tetragonal Ir3Co [No. 139], -1% uniaxial strain along [001] by HSE12s → density of states within about 0.2 eV of the Fermi level 0.415 states/eV per atom, spin polarisation near the Fermi level -1.00 %, largest spin moment on one atom 2.543 μB
cubic C12O12Ru4S4 [No. 217], at 4.5 GPa by GW (G₀W₀@PBE) → calculated smallest direct gap 4.171 eV
hexagonal Hf3Zr3PtSb2 [No. 189] by PET-OMat-S (machine-learned potential) → formation energy -0.68 eV per atom
monoclinic Sn3Pb3S2Te4 [No. 6], -1% uniaxial strain along [100] by PET-OMat-S (machine-learned potential) → volume 31.8 Å³ per atom